Task: estimate the PBEsol result for a neutral Nb vacancy defect (VNb) in Nb2Sn [I4/mmm] (27-atom supercell, Nb-rich conditions).
Answer: E_form 2.24 eV

Task: estimate the PET-OMat-S (machine-learned potential) result for a neutral Al vacancy (site 2 of 2) in Ga3Al4As7 [Imm2] (28-atom cell, from the pure elements).
Answer: E_form 3.61 eV

Task: estimate the PBEsol result for a neutral Ir-on-Sc antisite (IrSc) (next to 8 Ru) in Sc3Ru2Ir [P4/mmm] (24-site supercell).
Answer: density of states within about 0.4 eV of the Fermi energy 0.561 states/eV per atom

Q: What does HSE03 give for Rb4IrO4 [C2/m]?
A: The calculated band gap is 1.97 eV.

Task: estimate the PBEsol result for a (110) film of TiRhAs (slab thickness of about 8 Å, indexed in the ordered cell, As atoms nearest the surface replaced with P).
Answer: EA 3.95 eV

Task: estimate the MS0 result for the Rb4SSe (101) surface [P4/mmm] (18.0 Å thick).
Answer: EA 0.79 eV

Q: What does vdW-DF3-opt1 give for a substitutional Br impurity at the F site (BrF) in RbH2OF [Pnma] (substituted fraction x = 1/8) (remark: doubtful: it includes the strain energy of another functional's geometry)?
A: The substitution energy E_sub is 2.59 eV.

Task: estimate the PBEsol result for the CsSmS2 (11-20) surface [R-3m] (4.2 Å thick).
Answer: electron work function 4.11 eV

Task: estimate the r2SCAN result for a neutral N vacancy defect (VN) (site 3 of 3) in In2Al3N5 [I-4m2] (50-atom supercell, referenced to the pure elements).
Answer: E_form 3.38 eV

Task: estimate the r2SCAN result for CuHg2BSeS3 [P1].
Answer: enthalpy of mixing ΔH_mix from the I-4 end members CuHg2BS4 and CuHg2BSe4 0.063 meV per atom

Q: What does PBEsol give for the Fr2RbLuF6 (110) surface [Fm-3m] (6.8 Å thick)?
A: The calculated band gap is 4.57 eV.

Q: What does MS-B86bl give for Rh8FeCo [Cmmm] (remark: doubtful: it includes the strain energy of another functional's geometry)?
A: The formation enthalpy is -0.01 eV/atom.

Q: What does PET-OMAD-S (machine-learned potential) give for a substitutional Pt impurity at the Ir site (PtIr) in IrGe4 [P3121] (substituted fraction x = 1/6)?
A: The substitution energy E_sub is 0.07 eV.

Q: What does GAM give for ScAsO4 (scandium arsenate) [Cmcm]?
A: The mean atomic volume is 13.4 Å³ per atom.

Task: estimate the r2SCAN+rVV10+SOC result for the CaCu2GeSe4 (100) surface [I-42m] (15.2 Å thick) (remark: doubtful: it includes the strain energy of another functional's geometry).
Answer: E_surf 0.78 J/m²

Task: estimate the PBEsol result for the (11-20) surface of FeCo3Ni3 [R3m] (6.1 Å film).
Answer: density of states within about 0.2 eV of the Fermi energy 1.243 states/eV per atom, spin polarization around the Fermi energy -72.80 % and largest single-site spin moment (m_max) 2.942 μB

Q: What does BEEF-vdW give for a neutral Ga vacancy defect (VGa) in MnRh3Ga2 [P-3m1] (36-site supercell)?
A: The density of states within about 0.4 eV of the Fermi energy is 0.490 states/eV per atom, the spin polarization around the Fermi energy is 40.46 %, the net spin magnetic moment per cell is 25.71 μB and the largest single-site spin moment (m_max) is 3.592 μB.

Q: What does optB88-vdW give for Pd3Se [Cmcm]?
A: The density of states within about 0.2 eV of the Fermi energy is 0.398 states/eV per atom.

Q: What does HSE06 give for a neutral Fe-on-Pt antisite (FePt) in Fe3PtNi4 [R-3m] (32-atom supercell, referenced to the pure elements) (remark: doubtful: it includes the strain energy of another functional's geometry)?
A: The E_form is 1.25 eV.

Task: estimate the HSE06 result for a neutral Ag-on-Rh antisite (AgRh) in YRhAuAg [Pmmm] (32-atom supercell, referenced to the pure elements) (remark: doubtful: it includes the strain energy of another functional's geometry).
Answer: E_form 2.10 eV

Task: estimate the HSEsol result for the Ag5Al (10-10) surface [P-62m] (17.1 Å thick).
Answer: density of states within about 0.2 eV of the Fermi energy 0.242 states/eV per atom

Q: What does r2SCAN+SOC give for a neutral Sr-on-Pt antisite (SrPt) in SrPt2Cd4 [P42/mnm] (28-atom supercell, referenced to the pure elements) (remark: doubtful: it includes the strain energy of another functional's geometry)?
A: The E_form is 2.29 eV.

Task: estimate the TASK result for the Rb2TlBr3 (001) surface [Immm] (7.2 Å thick) (remark: doubtful).
Answer: calculated band gap 5.12 eV

Task: estimate the r2SCAN+rVV10 result for a substitutional Pb impurity at the Tl site (PbTl) in TlCoF6 [R-3] (substituted fraction x = 1/4) (remark: doubtful: the run may have ended in a false, metastable or unconverged electronic or spin state).
Answer: density of states within about 0.4 eV of the Fermi energy 0.221 states/eV per atom, spin polarization around the Fermi energy -99.98 % and largest single-site spin moment (m_max) 3.079 μB

Task: estimate the LDA result for Hf2Pt9Pd [P4/mmm] (remark: doubtful).
Answer: density of states within about 0.4 eV of the Fermi energy 0.835 states/eV per atom

Task: estimate the AM05 result for the Cs2AgCl (001) surface [Cmcm] (9.8 Å thick).
Answer: calculated band gap 0.28 eV

Q: What does r2SCAN+rVV10 give for a substitutional vanadium impurity at the Ti site in TiMnGa4 [P4/mmm] (substituted fraction x = 1/4) (remark: doubtful)?
A: The spin polarization around the Fermi energy is -5.16 % and the largest single-site spin moment (m_max) is 2.583 μB.

Task: estimate the r2SCAN result for the (110) surface of HfZrCoNi [Amm2] (7.6 Å film).
Answer: density of states within about 0.2 eV of the Fermi energy 0.836 states/eV per atom

Task: estimate the PBEsol result for PdNi2Sn4 [R-3m].
Answer: lowest Γ-point phonon frequency excluding acoustic modes (imaginary reported as negative) 82.13 cm-1

Q: What does r2SCAN+rVV10 give for chalcopyrite cadmium germanium phosphide [I-42d]?
A: The median of the optical transition energies is 4.039 eV.

Q: What does mBEEF give for TiPtS4 [I41md] (remark: doubtful: it includes the strain energy of another functional's geometry)?
A: The formation enthalpy is -0.60 eV/atom.

Q: What does r2SCAN0 give for US2O9 [P-1]?
A: The calculated max. energy gap near EF is 5.797 eV and the calculated ε(lowest unoccupied) − ε(highest occupied) is 5.797 eV.